First-principles data

O₈P₂Zn₃ in P1̄, No. 2 was studied in B3PW91, where its calculated energy band gap equals 5.47 eV.
phosphorus trifluoride (PF₃) in Ama2, No. 40 ((100) biaxial strain, ε = -1.5%) was studied in TASK, where its calculated energy band gap equals 7.40 eV.
Al₇As₃P₂Sb₂ in R3m, No. 160 was studied in HSE, where its calculated energy band gap equals 0.90 eV.
HfSe₆TiZr in Cm, No. 8 was studied in HSE06+D3, where its calculated energy band gap equals 0.63 eV.